{"formula": "Mg13Zn7Sb4O28F4", "sg": "I-42m", "xc": "DFT (r2SCAN)", "E_f [eV atom⁻¹]": -2.37}